Crystal; Space group; System; Functional; Atomic volume [Å^3/atom]
Ge10H16O5; #1; at a pressure of 2 GPa; r²SCAN+D3(BJ); 12.5